pyrochlore In2Mn2O7, transition: Curie by r2SCAN fit to orders, Monte Carlo → Curie temperature by the fit to orders 98 K [measured: Curie temperature 120 K (pyrochlore)]
orthorhombic ThCrTe3 [Pnma, no. 62] by r2SCAN fit to orders, Monte Carlo → Curie temperature by the fit to orders 152 K